## tetragonal Na₂BaU₂S₇ (#139)
r2SCAN+rVV10 results
effective mass of conduction electrons within the a–b plane: 5.2 m₀

## monoclinic K₃Ca(PO₄)₂ (#12)
r²SCAN results
electron effective mass at 6° from [101]: 0.91 m₀
electron effective mass at 11° from [101̄]: 8.8 m₀
electron m* (∥ b): 8.9 m₀

## monoclinic Ba₃SrPa₂N₆ (#12)
r²SCAN results
electron m* (∥ b): 0.33 m₀
effective electron mass at 3° to the c direction: 0.40 m₀
electron mass in a direction 3° away from the perpendicular to the b–c plane: 1.5 m₀

## monoclinic RbCaCoCl₅ (#15)
r2SCAN+U+rVV10 results
electron m* (∥ b): 12 m₀
electron mass in a direction 18° away from the perpendicular to the b–c plane: 17 m₀
effective electron mass at 18° to the c direction: 33 m₀

## Cs3Rb2H5 (C2/m)
r2SCAN+rVV10 results
electron m* (∥ b): 0.43 m₀
electron mass in a direction 3° away from the perpendicular to the b–c plane: 0.75 m₀
effective electron mass at 3° to the c direction: 1.2 m₀

## monoclinic CsLa(CO₃)₂ (#15)
r²SCAN results
electron effective mass perpendicular to the bc plane: 1.6 m₀
electron m* (∥ b): 3.6 m₀
m_e* along c: 5.2 m₀

## monoclinic TlMnCr₂O₈ (#12)
r2SCAN+U results
electron m* (∥ b): 5.8 m₀
electron mass 3° off the a-axis: 9.1 m₀
conduction-band effective mass at 3° from the normal to the (001) plane: 32 m₀

## Rb2Tl2ZnF6 (C2/m)
r²SCAN results
electron mass in a direction 2° away from the perpendicular to the b–c plane: 0.68 m₀
electron m* (∥ b): 0.76 m₀
effective electron mass at 2° to the c direction: 1.6 m₀

## Rb5Nb2S4Br9 (Immm)
r2SCAN+rVV10 results
electron effective mass along a: 1.8 m₀
electron m* (∥ b): 32 m₀

## hexagonal CeHBrCl (#186)
r2SCAN+rVV10 results
effective mass of conduction electrons within the a–b plane: 23 m₀

## HoCrO4 (I41/a)
r2SCAN+U results
effective mass of conduction electrons within the a–b plane: 1.6 m₀
m_e* along c: 6.2 m₀

## orthorhombic (N₂H₆)(AsF₃)F₂ (#40)
r2SCAN+rVV10 results
electron m* (∥ b): 0.85 m₀
m_e* along c: 1.5 m₀
electron effective mass along a: 6.7 m₀

## monoclinic CaAg₂CoF₆ (#14)
r2SCAN+U results
conduction-band effective mass at 9° from the normal to the (001) plane: 0.53 m₀
electron mass transverse to that direction: 0.51 m₀

## monoclinic TlIn₂GaCl₄ (#10)
r2SCAN+rVV10 results
electron m* (∥ b): 0.29 m₀
electron effective mass perpendicular to the bc plane: 0.36 m₀
m_e* along c: 0.38 m₀

## BiCl3 (P-31m)
r2SCAN+rVV10 results
effective mass of conduction electrons within the a–b plane: 0.63 m₀
m_e* along c: 2.2 m₀

## C6H7BrN2O3Pb (P21/c)
r2SCAN+rVV10 results
electron m* (∥ b): 5.4 m₀
electron effective mass along a: 41 m₀

## orthorhombic C₆H₄CdN₂O₄S₃ (#19)
r2SCAN+rVV10 results
electron effective mass along a: 9.4 m₀
electron m* (∥ b): 16 m₀
m_e* along c: 39 m₀

## triclinic Ho₂(C₂O₄)(HPO₃)₂·4H₂O (#2)
r²SCAN results
electron effective mass at 9° from [011]: 6.8 m₀
electron mass in a direction 9° away from the perpendicular to the b–c plane: 11 m₀

## monoclinic Li₂CuP₂O₇ (#15)
r²SCAN results
effective electron mass at 15° to the c direction: 42 m₀
electron mass in a direction 15° away from the perpendicular to the b–c plane: 50 m₀

## FrIrF6 (C2/m)
r²SCAN results
electron mass in a direction 7° away from the perpendicular to the b–c plane: 24 m₀

## tetragonal Fr₃KSe₂ (#115)
r2SCAN+rVV10 results
effective mass of conduction electrons within the a–b plane: 0.29 m₀
m_e* along c: 0.30 m₀

## CsTmBeSe3 (P21/m)
r2SCAN+rVV10 results
electron m* (∥ b): 0.25 m₀
electron mass 5° off the a-axis: 0.95 m₀
conduction-band effective mass at 5° from the normal to the (001) plane: 2.1 m₀

## trigonal Rb₃BiSb₂O₆ (#164)
r²SCAN results
effective mass of conduction electrons within the a–b plane: 0.39 m₀
m_e* along c: 0.61 m₀

## hexagonal BaBr₂ (#189)
r2SCAN+rVV10 results
effective mass of conduction electrons within the a–b plane: 0.61 m₀
m_e* along c: 0.50 m₀

## ZnFe2O4 (R3m)
r2SCAN+U results
effective mass of conduction electrons within the a–b plane: 2.1 m₀
m_e* along c: 5.9 m₀

## In2USnBr8 (P-1)
r2SCAN+U results
electron effective mass at 9° from the b axis: 27 m₀

## Sr2SiSe4 (Ama2)
r2SCAN+rVV10 results
m_e* along c: 0.42 m₀
electron effective mass along a: 0.56 m₀
electron m* (∥ b): 0.75 m₀

## hexagonal CsLiMoO₄ (#173)
r²SCAN results
effective mass of conduction electrons within the a–b plane: 23 m₀
m_e* along c: 3.6 m₀

## NaTm(SeO4)2 (P-1)
r²SCAN results
electron mass in a direction 25° away from the perpendicular to the b–c plane: 0.50 m₀
conduction-band effective mass at 19° from the normal to the (001) plane: 0.59 m₀
electron effective mass at 28° from the b axis: 0.65 m₀

## orthorhombic RbLaNb₂O₇ (#74)
r²SCAN results
electron effective mass along a: 0.40 m₀
m_e* along c: 0.45 m₀

## rhombohedral Na₄NdHo₃Te₈ (#166)
r2SCAN+rVV10 results
effective mass of conduction electrons within the a–b plane: 0.42 m₀
m_e* along c: 0.67 m₀

## trigonal RbIrTeO₆ (#149)
r²SCAN results
effective mass of conduction electrons within the a–b plane: 23 m₀